DFT results

Compound; Symmetry; System; Method; e²qQ/h for ⁶⁹Ga [MHz]; net unpaired spin inside the atomic Voronoi polyhedron [electrons]
wurtzite GaN; P6_3mc; P_N-Mn_Ga associate, charge +1, spin 3/2, about Cs symmetry, nucleus: Ga with 4 N at 1.93 to 1.98 Å, 3.28 Å from the atom with the most spin, mean of 2 alike; r2SCAN on HSE06 geometries; 9.90; 0.012
β-Ga2O3; -; Ge_Ga-Be_Ga associate, charge +1, spin 1/2, on the Ga site with 4 O at a mean 1.84 Å and the Ga site with 4 O at a mean 1.84 Å, about C1 symmetry, nucleus: Ga with 6 O at 1.91 to 2.12 Å, 2.12 Å from the atom with the most spin; DD-PBE0 on HSE06 geometries; 23.9; -0.006